| Compound | System | Method | Remark | Initial-state In 1s core-level binding energy shift relative to the In average in the defect-free film [eV] | Initial-state In 1s core-level shift (CLS) from the same atom's binding energy in the pristine structure [eV] |
|---|---|---|---|---|---|
| amorphous In-Ga-O with In:Ga = 2:1 | In atom (bonded to 6 O; 3.37 Å from the defect) at an O vacancy (charge 0; the missing O was bonded to 2 In and 1 Ga; nearest metals Ga at 1.6 Å, In at 2.0 Å, In at 2.6 Å, In at 3.1 Å and In at 3.4 Å) | r²SCAN | not checked against measurements; a learned potential made the glass; with the core hole its sign may differ | 0.28 | 0.07 |
| a-InGaZnO (In:Ga:Zn = 5:1:6) | In atom (bonded to 5 O; to 6 O without the defect; 2.40 Å from the defect) at an O vacancy (charge +2; the missing O was bonded to 3 In; nearest metals In at 2.1 Å, In at 2.3 Å, In at 2.4 Å, In at 3.0 Å and In at 3.2 Å) | r²SCAN | not checked against measurements; a learned potential made the glass; without the cell's charged background, about 0.2 eV higher per unit of positive charge; with the core hole its sign may differ | 0.40 | 0.77 |
| amorphous In-Ga-O with In:Ga = 3:1 | In atom (bonded to 5 O; to 6 O without the defect; 3.38 Å from the defect) at interstitial H (charge -1; as H on metal; nearest metals In at 1.7 Å, In at 2.0 Å, In at 3.0 Å, In at 3.3 Å and In at 3.4 Å) | r²SCAN | not checked against measurements; a learned potential made the glass; usually not the lowest form at this charge; without the cell's charged background, about 0.2 eV higher per unit of positive charge; with the core hole its sign may differ | 0.43 | -0.03 |
| a-InGaZnO (In:Ga:Zn = 10:1:1) | In atom (bonded to 6 O; 3.16 Å from the defect) at interstitial H (charge -1; as a hydroxyl; nearest metals Ga at 2.4 Å, In at 2.6 Å, In at 2.7 Å, In at 2.7 Å and In at 3.2 Å) | r²SCAN | not checked against measurements; a learned potential made the glass; metals trap two of the electrons, and in HSE06 such forms are almost never as stable as charge +1; includes a lasting rearrangement of the glass; without the cell's charged background, about 0.2 eV higher per unit of positive charge; with the core hole its sign may differ | 0.40 | 0.29 |
| amorphous In-Zn-O with In:Zn = 2:1 | In atom (bonded to 6 O; 3.80 Å from the defect) at an O vacancy holding one H (charge -1; as H on metal; the missing O was bonded to 2 In and 1 Zn; nearest metals In at 1.4 Å, In at 2.0 Å, Zn at 3.1 Å, Zn at 3.2 Å and In at 3.7 Å) | r²SCAN | not checked against measurements; a learned potential made the glass; metals trap two of the electrons, and in HSE06 such forms are almost never as stable as charge +1; includes a lasting rearrangement of the glass; without the cell's charged background, about 0.2 eV higher per unit of positive charge; with the core hole its sign may differ | 0.03 | -0.20 |
| a-InGaZnO (In:Ga:Zn = 2:1:1) | In atom (with a share of the trapped electrons; neighbours O at 2.19, 2.20 and 2.26 Å; nearest metal Zn at 2.61 Å; 2.71 Å from the defect) at interstitial H (charge -1; as a hydroxyl; nearest metals Ga at 2.4 Å, In at 2.5 Å, Ga at 2.7 Å, Zn at 2.7 Å and In at 2.7 Å) | r²SCAN | not checked against measurements; a learned potential made the glass; metals trap two of the electrons, and in HSE06 such forms are almost never as stable as charge +1; includes a lasting rearrangement of the glass; without the cell's charged background, about 0.2 eV higher per unit of positive charge; with the core hole its sign may differ | 0.40 | 0.01 |
| a-InGaZnO (In:Ga:Zn = 2:3:1) | In atom (bonded to 5 O; to 6 O without the defect; 2.92 Å from the defect) at an O vacancy (charge +2; the missing O was bonded to 1 In and 2 Ga; nearest metals Ga at 1.9 Å, In at 2.0 Å, Ga at 2.2 Å, In at 2.9 Å and Ga at 3.6 Å) | r²SCAN | not checked against measurements; a learned potential made the glass; includes a lasting rearrangement of the glass; without the cell's charged background, about 0.2 eV higher per unit of positive charge; with the core hole its sign may differ | 0.09 | 0.07 |
| low-density amorphous structure of InGaZnO4 at 5.24 grams per cubic centimetre | In atom (bonded to 4 O; to 5 O without the defect; 2.10 Å from the defect) at an O vacancy with one H 2.3 Å away (charge +1; as H on metal; the missing O was bonded to 1 In, 1 Ga and 1 Zn; the metals nearest to the vacant site are In at 2.1 Å, Zn at 2.4 Å, Ga at 3.3 Å, In at 3.5 Å and Zn at 3.7 Å) | r²SCAN | not checked against measurements; a learned potential made the glass; includes a lasting rearrangement of the glass; without the cell's charged background, about 0.2 eV higher per unit of positive charge; with the core hole its sign may differ | 0.49 | 0.44 |
| a-InGaZnO (In:Ga:Zn = 4:1:1) | In atom (bonded to 5 O and 1 H; to 5 O without the defect; 1.95 Å from the defect) at an O vacancy with one H 2.6 Å away (charge -1; as H on metal; the missing O was bonded to 3 In and 1 Zn; the metals nearest to the vacant site are Ga at 1.7 Å, In at 1.7 Å, In at 2.5 Å, In at 2.9 Å and Zn at 3.2 Å) | r²SCAN | not checked against measurements; a learned potential made the glass; metals trap two of the electrons, and in HSE06 such forms are almost never as stable as charge +1; without the cell's charged background, about 0.2 eV higher per unit of positive charge; with the core hole its sign may differ | 0.14 | 0.22 |
| amorphous In2O3 | In atom (bonded to 6 O; 3.90 Å from the defect) at interstitial H (charge +1; as a hydroxyl; nearest metals In at 2.4 Å, In at 2.7 Å, In at 2.8 Å, In at 2.9 Å and In at 3.7 Å) | r²SCAN | not checked against measurements; a learned potential made the glass; without the cell's charged background, about 0.2 eV higher per unit of positive charge; with the core hole its sign may differ | -0.26 | 0.00 |
| a-InGaZnO (In:Ga:Zn = 5:1:3) | In atom (with a share of the trapped electrons; neighbours O at 2.16, 2.18, 2.23 and 2.28 Å; nearest metal Ga at 2.86 Å; 2.08 Å from the defect) at an O vacancy holding one H (charge -1; as H on metal; the missing O was bonded to 2 In, 1 Ga and 1 Zn; nearest metals Ga at 1.8 Å, In at 2.1 Å, In at 2.2 Å, Zn at 2.2 Å and In at 3.5 Å) | r²SCAN | not checked against measurements; a learned potential made the glass; it may ionize in a larger cell; metals trap two of the electrons, and in HSE06 such forms are almost never as stable as charge +1; without the cell's charged background, about 0.2 eV higher per unit of positive charge; with the core hole its sign may differ | 0.11 | -0.09 |
| amorphous In-Ga oxide (In:Ga = 1:1) | In atom (bonded to 5 O; 3.39 Å from the defect) at an O vacancy holding one H (charge +1; as H on metal; the missing O was bonded to 2 In and 2 Ga; nearest metals Ga at 1.6 Å, In at 2.2 Å, In at 2.3 Å, Ga at 2.6 Å and Ga at 3.6 Å) | r²SCAN | not checked against measurements; a learned potential made the glass; without the cell's charged background, about 0.2 eV higher per unit of positive charge; with the core hole its sign may differ | -0.33 | 0.01 |
| amorphous In-Zn oxide (In:Zn = 5:1) | In atom (bonded to 4 O; 3.70 Å from the defect) at interstitial H (charge -1; as H on metal; nearest metals In at 1.8 Å, In at 2.3 Å, In at 2.4 Å, In at 3.6 Å and In at 3.7 Å) | r²SCAN | not checked against measurements; a learned potential made the glass; usually not the lowest form at this charge; includes a lasting rearrangement of the glass; without the cell's charged background, about 0.2 eV higher per unit of positive charge; with the core hole its sign may differ | 0.31 | -0.34 |
| amorphous In-Zn-O with In:Zn = 1:2 | In atom (bonded to 6 O; 3.44 Å from the defect) at two interstitial H from a split H2 (charge 0; as one H on metal and a hydroxyl; the metals nearest to either H are Zn at 1.6 Å, Zn at 2.4 Å, Zn at 2.4 Å, Zn at 2.5 Å and In at 2.6 Å) | r²SCAN | not checked against measurements; a learned potential made the glass; with the core hole its sign may differ | 0.33 | 0.07 |
| a-InGaZnO (In:Ga:Zn = 3:1:1) | In atom (bonded to 4 O; to 5 O without the defect; 2.74 Å from the defect) at an O vacancy (charge +2; the missing O was bonded to 2 In, 1 Ga and 1 Zn; nearest metals Zn at 2.3 Å, In at 2.5 Å, In at 2.7 Å, Ga at 2.9 Å and In at 3.1 Å) | r²SCAN | not checked against measurements; a learned potential made the glass; without the cell's charged background, about 0.2 eV higher per unit of positive charge; with the core hole its sign may differ | 0.27 | 0.03 |